Computed values

[the study of a defect (r²SCAN, against HSE06's band edges)] ordered Ga0.5Al0.5As0.5P0.5 (R3m), Pd_{Al}: energy of formation of the defect with the Fermi energy at the gap centre, in the growth limit that favours it = 2.21 eV
[the study of a defect (r²SCAN, against HSE06's band edges)] ordered Cd0.5Zn0.5SiAs2 (I-4), Sb_{Si}: energy of formation of the defect with the Fermi energy at the gap centre, in the growth limit that favours it = 0.86 eV, formation energy of the defect on its preferred site (Fermi level at midgap, most favourable chemical potentials) = 0.86 eV
[the study of a defect (r²SCAN, against HSE06's band edges)] ferroelectric barium aluminate, Li_{i}: energy of formation of the defect with the Fermi energy at the gap centre, in the growth limit that favours it = -1.20 eV, formation energy of the interstitial with the Fermi level at midgap, referenced to the pure element = -1.55 eV
[the study of a defect (r²SCAN, against HSE06's band edges)] 2H-SiC (P63mc), Fe on Si's site: energy of formation of the defect with the Fermi energy at the gap centre, in the growth limit that favours it = 3.03 eV
[the study of a defect (r²SCAN+rVV10, against HSE06's band edges, with one trapped carrier's self-interaction removed)] ordered Cd0.875Zn0.125Te (F-43m), Cu_{Cd}: energy of formation of the defect with the Fermi energy at the gap centre, in the growth limit that favours it = 0.20 eV, formation energy of the defect on its preferred site (Fermi level at midgap, most favourable chemical potentials) = 0.20 eV
[the study of a defect (r²SCAN, against HSE06's band edges)] ordered ZnSiSb0.5As1.5 (C2), In_{Si}: energy of formation of the defect with the Fermi energy at the gap centre, in the growth limit that favours it = 0.25 eV
[the study of a defect (r²SCAN, against HSE06's band edges)] Bi2ZrO5 (Pnma), Ni_{i}: energy of formation of the defect with the Fermi energy at the gap centre, in the growth limit that favours it = 1.96 eV, formation energy of interstitial Ni at mid-gap, referenced to elemental Ni = 1.76 eV
[the study of a defect (r²SCAN+rVV10, against HSE06's band edges)] ordered GeTe0.25Se0.75 (Pmn2_1), Si_{Se}: energy of formation of the defect with the Fermi energy at the gap centre, in the growth limit that favours it = 1.57 eV, formation energy of the defect on its preferred site (Fermi level at midgap, most favourable chemical potentials) = 1.57 eV